Calculated properties

Task: estimate the transition-state theory on rev-vdW-DF2//r²SCAN+rVV10 result for the reaction N-H* + Zr(NMe2)4 → N-Zr(NMe2)3* + HNMe2 (first ligand exchange) on Si(100)-(2×1), with one NH2 and one H on each dimer, and every NH2 on the same side of the row (1.18 nm² cell) (remark: r2SCAN+rVV10 missed its lab check on barriers).
Answer: log10 of the rate constant (s⁻¹) for reaction from the adsorbed state at 100 °C 7.1, log10 of the rate constant (s⁻¹) for reaction from the adsorbed state at 200 °C 8.1, log10 of the rate constant (s⁻¹) for reaction from the adsorbed state at 300 °C 8.7 and log10 of the rate constant (s⁻¹) for reaction from the adsorbed state at 400 °C 9.1

Q: What does transition-state theory on RPBE//r²SCAN+rVV10 give for the reaction SiH2* → SiH* + H* (decomposition of an adsorbed fragment; the group's H moves to a surface Si atom that is two bonds from its site) bridging the two atoms of one dimer (Ge and Ge) on otherwise clean Si(001)-2×1 (2.36 nm² cell) (remark: r2SCAN+rVV10 missed its lab check on barriers; the path was followed in a higher electronic state)?
A: The log10 of k in 1/s for the activated step at a temperature of 400 °C is 6.5, the log10 of k in 1/s for the activated step at a temperature of 600 °C is 8.0, the log10 of k in 1/s for the activated step at a temperature of 800 °C is 8.9 and the log10 of k in 1/s for the activated step at a temperature of 1000 °C is 9.5.

Task: estimate the transition-state theory on HSE06-D3(BJ)//r²SCAN+rVV10 with a ωB97M-V cluster correction result for the reaction O-H* + Si2H6 → O-SiH2(SiH3)* + H2 (first ligand exchange) on (101) face of α-cristobalite (SiO₂) bearing 4.9 single silanols (≡Si–OH) per square nanometre (1.63 nm² cell) (remark: r2SCAN+rVV10 missed its lab check on barriers).
Answer: log10 of the rate constant (s⁻¹) for reaction from the adsorbed state at 300 °C -3.4 and log10 of the rate constant (s⁻¹) for reaction from the adsorbed state at 400 °C -1.2